Relaxed structures from a DFT study of Ti on Ga's site at the Ga core of the 30° Shockley partial in GaAs (F-43m)

They can include metastable forms and reference structures, such as a clean host or a free molecule. Learned potentials proposed many of the starting structures, and made any amorphous part.

The defect in the dipole's cell (As288Ga287Ti, net moment 1 μB), relaxed in r2SCAN:
576
Lattice="21.4436 -19.6645 0.9696 20.3312 19.6645 -0.8532 0 0 16.0337" pbc="T T T"
As 12.492 9.409 -0.363
Ga 28.726 10.224 -0.285
As 17.196 6.133 -0.187
As 24.153 6.118 -0.158
Ga 19.517 6.942 -0.155
Ga 26.459 6.934 -0.206
As 19.487 9.395 -0.168
As 26.43 9.387 -0.207
Ga 14.827 10.217 -0.237
Ga 21.802 10.209 -0.159
As 14.855 12.677 -0.206
Ga 17.262 3.683 -0.121
Ga 24.219 3.666 -0.102
As 21.805 12.663 -0.116
Ga 17.188 13.488 -0.131
Ga 24.115 13.477 -0.146
As 24.138 15.932 -0.072
Ga 22.026 0.397 0.043
As 17.252 15.944 -0.045
Ga 19.582 16.78 -0.014
As 12.97 -0.456 0.142
Ga 15.215 0.414 0.052
Ga 26.862 -2.862 0.234
Ga 12.989 -2.918 0.289
As 31.643 -3.585 0.394
Ga 10.732 -6.306 0.472
Ga 31.622 -6.066 0.494
As 10.759 -3.896 0.478
As 8.394 -7.007 0.599
Ga 6.1 -2.901 0.723
Ga 33.999 -2.806 0.861
As 6.14 -0.426 0.861
Ga 3.902 0.444 0.969
As 41.225 -0.422 1.103
Ga 38.935 0.413 1.162
As 4.22 2.886 1.205
As 34.163 -0.365 1.279
Ga 6.58 3.689 1.268
As 6.635 6.146 1.369
Ga 34.489 3.747 1.506
As 34.527 6.189 1.537
Ga 8.98 6.931 1.555
Ga 11.323 10.256 1.612
As 11.427 2.809 1.682
As 32.19 2.994 1.675
As 13.688 6.131 1.718
Ga 29.91 6.994 1.671
As 29.896 9.434 1.694
As 9.583 -0.622 1.766
Ga 13.743 3.675 1.796
Ga 27.681 3.675 1.848
As 27.624 6.132 1.788
Ga 16.016 6.946 1.802
Ga 22.992 6.929 1.846
As 15.997 9.403 1.78
As 22.963 9.383 1.827
Ga 18.324 10.213 1.833
Ga 25.271 10.201 1.804
As 25.263 12.652 1.839
As 25.386 2.845 1.902
As 18.433 2.856 1.908
Ga 20.746 3.668 1.917
As 20.679 6.121 1.857
As 18.34 12.67 1.876
Ga 20.66 13.487 1.901
As 23.22 -0.423 2.045
As 30.043 -0.409 1.954
Ga 25.522 0.394 2.004
As 20.71 15.943 1.981
Ga 23.026 16.775 1.962
As 16.278 -0.416 2.113
Ga 11.766 0.396 2.075
Ga 18.576 0.407 2.068
As 18.73 -16.787 2.21
Ga 21.041 -15.955 2.178
As 21.044 -3.687 2.189
Ga 16.41 -2.868 2.217
Ga 23.356 -2.873 2.19
As 21.106 -13.501 2.252
Ga 16.498 -12.669 2.313
Ga 23.425 -12.683 2.262
As 16.504 -10.219 2.337
As 23.449 -10.227 2.289
Ga 18.812 -9.405 2.292
Ga 25.773 -9.413 2.332
As 18.79 -6.953 2.274
As 25.767 -6.957 2.305
Ga 21.102 -6.139 2.257
As 14.117 -3.704 2.308
As 28.052 -3.68 2.283
Ga 30.373 -2.821 2.32
Ga 14.157 -6.158 2.353
Ga 28.093 -6.135 2.377
Ga 9.557 -3.01 2.409
Ga 32.17 0.654 2.376
As 30.445 -10.257 2.481
Ga 11.88 -9.442 2.468
As 11.863 -6.999 2.497
As 32.792 -6.933 2.534
Ga 7.234 -6.202 2.618
As 7.251 -3.757 2.672
Ga 7.494 0.415 2.748
Ga 35.135 -6.148 2.756
As 35.19 -3.691 2.843
Ga 37.546 -2.889 2.938
As 2.833 -0.424 2.978
Ga 0.549 0.422 3.039
As 37.79 -0.435 3.148
Ga 35.507 0.367 3.244
As 7.795 2.828 3.26
As 35.617 2.856 3.461
Ga 10.168 3.587 3.608
As 10.161 6.072 3.592
Ga 33.379 6.988 3.561
As 12.484 9.406 3.643
Ga 31.084 3.846 3.69
As 31.051 6.261 3.68
Ga 12.489 6.931 3.696
Ga 28.743 10.223 3.718
As 14.926 2.853 3.843
As 28.842 2.859 3.841
As 17.188 6.124 3.821
As 24.166 6.101 3.836
Ga 26.466 6.942 3.798
As 19.485 9.392 3.837
As 26.44 9.395 3.793
Ga 14.812 10.222 3.765
Ga 21.81 10.2 3.828
As 14.846 12.684 3.804
As 21.917 2.847 3.93
Ga 17.253 3.67 3.892
Ga 24.224 3.653 3.899
Ga 19.511 6.937 3.854
As 21.818 12.661 3.891
Ga 17.18 13.489 3.884
Ga 24.13 13.485 3.862
As 24.182 15.945 3.933
Ga 22.061 0.398 4.04
Ga 28.913 0.379 3.979
As 17.233 15.945 3.975
Ga 19.561 16.777 3.996
As 19.767 -0.421 4.062
As 26.628 -0.424 4.055
Ga 15.057 0.409 4.086
As 22.184 -16.781 4.175
Ga 17.578 -15.963 4.232
Ga 24.512 -15.951 4.186
As 17.578 -3.691 4.217
As 24.531 -3.693 4.219
Ga 19.879 -2.871 4.184
As 12.732 -0.436 4.198
As 17.639 -13.504 4.3
As 24.583 -13.496 4.269
Ga 19.949 -12.683 4.265
Ga 26.915 -12.683 4.332
As 19.966 -10.226 4.293
Ga 22.281 -9.41 4.29
As 15.328 -6.964 4.342
As 22.266 -6.956 4.271
Ga 17.632 -6.143 4.28
Ga 24.586 -6.145 4.294
Ga 12.941 -2.885 4.3
Ga 26.849 -2.868 4.252
As 13.051 -10.241 4.439
As 26.95 -10.222 4.351
Ga 15.35 -9.412 4.352
As 29.298 -6.933 4.408
As 31.66 -3.583 4.399
Ga 29.284 -9.406 4.459
Ga 10.672 -6.143 4.489
Ga 31.629 -6.066 4.499
As 10.638 -3.663 4.502
As 8.385 -6.994 4.606
Ga 6.17 -2.902 4.725
As 6.416 -0.437 4.819
Ga 34.04 -2.844 4.854
Ga 4.09 0.418 4.94
Ga 32.256 0.649 4.861
As 41.153 -0.423 5.131
Ga 38.865 0.416 5.204
As 4.249 2.875 5.203
As 34.38 -0.431 5.275
Ga 6.596 3.679 5.261
As 6.646 6.14 5.365
Ga 34.511 3.752 5.485
As 34.535 6.193 5.545
As 32.228 2.974 5.638
Ga 8.986 6.931 5.557
Ga 11.326 10.258 5.623
As 11.383 2.784 5.713
As 13.672 6.111 5.731
Ga 29.903 7.004 5.71
As 29.891 9.441 5.716
Ga 13.72 3.648 5.813
Ga 27.67 3.681 5.827
As 27.617 6.137 5.798
Ga 16.003 6.932 5.807
Ga 23.003 6.908 5.832
As 15.972 9.39 5.775
As 22.976 9.354 5.804
Ga 18.292 10.2 5.829
Ga 25.281 10.194 5.807
As 30.243 -0.352 5.947
As 18.437 2.852 5.913
As 25.376 2.852 5.917
Ga 20.749 3.665 5.923
As 20.681 6.115 5.862
As 25.255 12.646 5.855
As 18.342 12.66 5.88
Ga 20.662 13.491 5.901
Ga 18.594 0.404 6.039
Ga 25.483 0.399 6.046
As 20.716 15.947 5.976
Ga 23.035 16.781 5.955
As 16.302 -0.423 6.059
As 23.193 -0.425 6.074
As 18.716 -16.786 6.222
Ga 21.031 -15.954 6.189
As 21.04 -3.688 6.204
Ga 16.411 -2.875 6.21
Ga 23.351 -2.874 6.203
As 21.101 -13.499 6.262
Ga 16.504 -12.666 6.319
Ga 23.42 -12.676 6.272
As 16.504 -10.217 6.349
As 23.45 -10.22 6.298
Ga 18.812 -9.404 6.303
Ga 25.776 -9.406 6.343
As 18.788 -6.952 6.288
As 25.776 -6.948 6.314
Ga 14.162 -6.163 6.347
Ga 21.099 -6.14 6.269
As 14.119 -3.71 6.286
As 28.076 -3.66 6.288
Ga 30.402 -2.784 6.318
Ga 11.625 0.383 6.272
Ga 11.878 -9.445 6.442
As 11.866 -7.004 6.438
Ga 28.104 -6.121 6.383
As 30.449 -10.258 6.489
As 32.79 -6.932 6.545
Ga 7.226 -6.215 6.636
Ga 9.524 -3.009 6.627
As 7.226 -3.774 6.718
Ga 35.13 -6.146 6.776
As 35.176 -3.688 6.879
As 2.871 -0.415 6.916
Ga 7.353 0.439 6.947
Ga 37.527 -2.877 6.959
Ga 0.582 0.423 6.994
As 37.707 -0.417 7.204
As 9.516 -0.615 7.256
Ga 35.411 0.444 7.335
As 7.759 2.857 7.288
As 35.6 2.902 7.481
Ga 10.148 3.606 7.63
As 10.154 6.085 7.604
Ga 33.372 6.994 7.568
Ga 31.086 3.727 7.675
As 31.07 6.18 7.677
Ga 12.488 6.935 7.706
As 12.492 9.408 7.655
Ga 28.723 10.222 7.731
As 14.942 2.845 7.85
As 28.814 2.884 7.839
As 17.181 6.115 7.827
Ga 26.457 6.935 7.811
As 19.437 9.373 7.832
As 26.426 9.387 7.81
Ga 14.827 10.217 7.779
As 14.856 12.677 7.81
Ga 29 0.439 7.912
As 21.913 2.85 7.942
Ga 17.255 3.669 7.895
Ga 24.219 3.668 7.917
As 24.151 6.12 7.859
Ga 19.497 6.923 7.857
Ti 21.801 10.21 7.851
As 21.815 12.716 7.926
Ga 17.188 13.488 7.886
Ga 24.128 13.505 7.876
As 24.149 15.952 7.948
As 26.7 -0.412 8.032
As 17.252 15.944 7.972
Ga 19.582 16.78 8.002
As 19.724 -0.417 8.08
Ga 15.213 0.409 8.069
Ga 22.026 0.398 8.06
As 22.193 -16.782 8.174
Ga 17.578 -15.958 8.248
Ga 24.521 -15.953 8.183
As 17.561 -3.686 8.228
As 24.541 -3.685 8.225
Ga 19.866 -2.868 8.194
As 12.968 -0.46 8.159
As 17.638 -13.5 8.311
As 24.587 -13.499 8.269
Ga 19.949 -12.681 8.276
Ga 26.921 -12.694 8.334
As 19.969 -10.225 8.302
Ga 22.285 -9.408 8.3
As 22.272 -6.954 8.279
Ga 17.619 -6.139 8.29
Ga 24.592 -6.139 8.301
Ga 12.987 -2.92 8.306
Ga 26.861 -2.859 8.252
As 13.03 -10.221 8.447
As 26.951 -10.23 8.357
Ga 15.338 -9.411 8.361
As 15.313 -6.959 8.353
As 29.294 -6.936 8.417
As 31.644 -3.585 8.411
Ga 29.283 -9.41 8.466
Ga 10.73 -6.307 8.488
Ga 31.623 -6.066 8.511
As 10.758 -3.897 8.495
As 8.393 -7.008 8.615
Ga 6.111 -2.889 8.74
Ga 34 -2.807 8.878
As 6.144 -0.418 8.879
Ga 3.903 0.445 8.985
As 41.225 -0.421 9.118
Ga 38.935 0.413 9.178
As 4.22 2.887 9.222
As 34.163 -0.365 9.296
Ga 6.581 3.689 9.284
As 6.636 6.146 9.386
Ga 34.489 3.747 9.523
As 34.527 6.189 9.553
Ga 8.981 6.932 9.573
Ga 11.327 10.256 9.632
As 11.427 2.81 9.699
As 32.19 2.994 9.691
As 13.689 6.132 9.736
Ga 29.909 6.995 9.689
As 29.894 9.435 9.712
As 9.584 -0.621 9.783
Ga 13.743 3.675 9.813
As 27.623 6.134 9.806
Ga 16.018 6.944 9.819
As 15.993 9.402 9.801
Ga 25.293 10.203 9.84
As 18.433 2.856 9.924
As 25.383 2.853 9.924
Ga 20.747 3.672 9.934
Ga 27.68 3.677 9.866
As 20.678 6.125 9.872
Ga 22.997 6.928 9.871
As 22.987 9.389 9.898
Ga 18.316 10.214 9.857
As 18.342 12.673 9.893
As 25.27 12.657 9.858
Ga 20.655 13.522 9.93
As 30.043 -0.409 9.97
Ga 25.52 0.4 10.024
As 20.706 15.968 10.01
Ga 23.028 16.782 9.982
As 16.278 -0.416 10.13
As 23.219 -0.421 10.063
Ga 11.767 0.397 10.092
Ga 18.577 0.408 10.085
As 18.73 -16.787 10.226
Ga 21.041 -15.956 10.194
As 21.044 -3.686 10.206
Ga 16.41 -2.868 10.234
Ga 23.356 -2.872 10.207
As 21.106 -13.501 10.269
Ga 16.498 -12.669 10.329
Ga 23.426 -12.683 10.279
As 23.449 -10.227 10.306
Ga 18.811 -9.405 10.308
Ga 25.774 -9.414 10.349
As 18.79 -6.953 10.291
As 25.767 -6.957 10.322
Ga 21.101 -6.138 10.274
As 14.118 -3.704 10.325
As 28.053 -3.68 10.3
Ga 30.373 -2.821 10.337
As 16.503 -10.219 10.352
Ga 14.157 -6.158 10.37
Ga 28.093 -6.135 10.394
Ga 9.56 -3.009 10.428
Ga 32.17 0.654 10.394
As 30.448 -10.257 10.499
Ga 11.878 -9.441 10.484
As 11.863 -6.998 10.514
As 32.793 -6.933 10.551
Ga 7.239 -6.198 10.636
As 7.255 -3.753 10.69
Ga 35.135 -6.149 10.773
Ga 7.497 0.418 10.766
As 35.191 -3.691 10.86
Ga 37.547 -2.888 10.956
As 2.834 -0.419 10.996
Ga 0.548 0.423 11.056
As 37.791 -0.435 11.165
Ga 35.508 0.367 11.261
As 7.797 2.831 11.277
As 35.617 2.856 11.477
Ga 10.17 3.589 11.625
As 10.163 6.074 11.61
Ga 33.38 6.989 11.578
Ga 31.084 3.846 11.706
As 31.051 6.261 11.696
Ga 12.492 6.932 11.714
As 12.491 9.407 11.665
Ga 28.751 10.225 11.742
As 17.191 6.126 11.84
Ga 26.469 6.948 11.816
As 26.452 9.4 11.827
Ga 14.822 10.222 11.794
As 14.846 12.684 11.823
As 14.927 2.855 11.861
As 21.918 2.853 11.948
As 28.842 2.86 11.857
Ga 17.254 3.672 11.909
Ga 24.222 3.665 11.924
As 24.163 6.12 11.872
Ga 19.514 6.94 11.871
As 19.494 9.395 11.857
Ga 21.814 10.213 11.889
As 21.817 12.673 11.91
Ga 17.179 13.489 11.899
Ga 24.132 13.489 11.878
Ga 28.914 0.379 11.995
As 17.233 15.946 11.994
As 24.183 15.949 11.952
Ga 19.557 16.789 12.025
As 19.767 -0.418 12.079
As 26.628 -0.424 12.072
Ga 15.058 0.411 12.103
Ga 22.062 0.402 12.057
As 22.184 -16.78 12.192
Ga 17.577 -15.962 12.248
Ga 24.512 -15.951 12.203
As 17.578 -3.69 12.234
As 24.531 -3.693 12.235
Ga 19.88 -2.869 12.201
As 12.734 -0.435 12.215
As 17.639 -13.503 12.316
As 24.583 -13.496 12.286
Ga 19.949 -12.683 12.281
Ga 26.915 -12.683 12.349
As 19.965 -10.226 12.309
Ga 22.281 -9.41 12.306
As 22.266 -6.956 12.287
Ga 17.632 -6.142 12.297
Ga 24.586 -6.145 12.311
Ga 12.943 -2.884 12.318
Ga 26.849 -2.868 12.268
As 26.95 -10.223 12.367
Ga 15.35 -9.412 12.369
As 15.329 -6.964 12.358
As 29.299 -6.933 12.424
As 31.66 -3.583 12.415
As 13.051 -10.24 12.456
Ga 29.284 -9.406 12.476
Ga 10.675 -6.141 12.507
Ga 31.629 -6.065 12.516
As 10.64 -3.661 12.52
As 8.389 -6.991 12.624
Ga 6.171 -2.9 12.742
As 6.417 -0.436 12.836
Ga 34.041 -2.845 12.871
Ga 32.257 0.649 12.875
Ga 4.091 0.42 12.958
As 41.151 -0.414 13.152
Ga 38.863 0.42 13.222
As 4.249 2.876 13.221
As 34.38 -0.431 13.292
Ga 6.596 3.679 13.279
As 6.646 6.14 13.382
Ga 34.511 3.752 13.502
As 34.535 6.193 13.561
Ga 8.986 6.932 13.574
Ga 11.326 10.258 13.64
As 11.385 2.787 13.731
As 32.229 2.974 13.654
As 13.677 6.115 13.749
Ga 29.905 7.004 13.727
As 29.898 9.441 13.737
Ga 13.723 3.651 13.831
Ga 27.672 3.681 13.844
As 27.619 6.137 13.815
Ga 16.009 6.937 13.827
As 15.996 9.396 13.804
Ga 25.274 10.199 13.835
As 18.439 2.857 13.93
As 25.377 2.851 13.934
Ga 20.751 3.671 13.941
As 20.682 6.123 13.881
Ga 22.994 6.935 13.872
As 22.965 9.387 13.88
Ga 18.325 10.208 13.856
As 25.259 12.649 13.87
As 18.343 12.665 13.896
Ga 20.662 13.49 13.92
As 30.244 -0.352 13.963
As 20.717 15.947 13.997
Ga 23.033 16.783 13.972
As 16.303 -0.42 14.076
As 23.193 -0.424 14.09
Ga 18.595 0.408 14.056
Ga 25.484 0.398 14.062
As 18.714 -16.783 14.239
Ga 21.031 -15.954 14.206
As 21.04 -3.688 14.221
Ga 16.412 -2.872 14.227
Ga 23.352 -2.874 14.22
As 21.101 -13.499 14.279
Ga 16.504 -12.666 14.336
Ga 23.42 -12.676 14.289
As 23.449 -10.22 14.314
Ga 18.812 -9.404 14.319
As 18.788 -6.952 14.305
As 25.776 -6.948 14.33
Ga 21.099 -6.14 14.286
As 14.121 -3.709 14.303
As 28.076 -3.661 14.303
Ga 30.402 -2.785 14.335
Ga 11.626 0.385 14.289
As 16.505 -10.217 14.365
Ga 25.776 -9.406 14.359
Ga 14.163 -6.161 14.364
Ga 28.105 -6.122 14.4
As 30.449 -10.257 14.506
Ga 11.883 -9.444 14.461
As 11.868 -7.003 14.456
As 32.789 -6.931 14.562
Ga 9.524 -3.008 14.644
Ga 7.23 -6.213 14.653
As 7.226 -3.773 14.735
Ga 35.129 -6.146 14.794
As 35.174 -3.687 14.896
As 2.871 -0.414 14.934
Ga 37.525 -2.877 14.977
Ga 0.582 0.426 15.014
Ga 7.351 0.436 14.966
As 37.706 -0.417 15.221
As 9.516 -0.614 15.274
As 7.758 2.855 15.306
Ga 35.411 0.444 15.352
As 35.6 2.902 15.498
Ga 10.148 3.606 15.647
As 10.154 6.084 15.621
Ga 33.373 6.993 15.585
Ga 31.087 3.726 15.691
As 31.072 6.179 15.694
Ga 12.488 6.936 15.723
Ga 29.001 0.438 15.928
As 14.948 2.853 15.867
As 28.815 2.883 15.855
As 26.702 -0.415 16.046
As 21.914 2.849 15.959
As 19.724 -0.417 16.097
As 22.192 -16.78 16.191
Ga 24.521 -15.953 16.201
As 17.562 -3.685 16.245
As 24.542 -3.686 16.241
Ga 19.867 -2.868 16.211
Ga 17.578 -15.957 16.265
As 17.638 -13.5 16.328
As 24.587 -13.498 16.286
Ga 19.949 -12.681 16.293
As 19.969 -10.225 16.319
Ga 22.284 -9.408 16.316
As 22.272 -6.954 16.295
Ga 17.62 -6.139 16.307
Ga 24.592 -6.14 16.318
Ga 26.921 -12.693 16.35
As 26.95 -10.23 16.373
Ga 15.341 -9.411 16.379
As 15.314 -6.959 16.37
As 29.294 -6.936 16.434
As 13.033 -10.221 16.466
Ga 29.281 -9.409 16.482
